DFT results

With Boltzmann equation in r²SCAN, we obtain for half-Heusler ZrRuTe (temperature: 300) an average lattice thermal conductivity at 300 K from the Boltzmann transport equation with r2SCAN of 18.35 W/m-K, a lowest principal lattice thermal conductivity at 300 K from the phonon Boltzmann equation with r2SCAN force constants of 18.35 W/m-K, a κL anisotropy (max/min) at 300 K from the r²SCAN phonon BTE of 1.00, a ⟨Γ/ω⟩ (phonon BTE, r2SCAN, 300 K) of 0.34 % and a wave-like tunneling fraction of the lattice thermal conductivity at 300 K from the Boltzmann transport equation with r2SCAN of 0.50 %.

With HSE06, we obtain for rhombohedral Pb2Pt3O8 (R-3m) a theoretical Eg of 1.89 eV.

Calculations on hexagonal Ta2Mn3Si (P6_3/mmc) with r2SCAN yield a ΔEf of -0.35 eV/atom.

With HSE06, we obtain for 2H-VS2 (P63/mmc) a theoretical smallest valence-to-conduction band separation at the same k-point of 0.96 eV, a ρ of 3.19 g/cm^3 and an energy relative to the most stable decomposition products of 124 meV per atom.